| compound | symmetry | system | functional | electron work function [eV] |
|---|---|---|---|---|
| SrZn2Ge2 (112) | I4/mmm | - | r2SCAN meta-GGA | 3.9 |
| NbW4 (11-20) | R-3m | - | r2SCAN meta-GGA | 4.7 |
| NaIn2Ga (212) | P4/mmm | - | r²SCAN+rVV10 | 3.7 |
| Y3Pd2Zn9 | Immm | (101) surface | r2SCAN meta-GGA | 3.6 |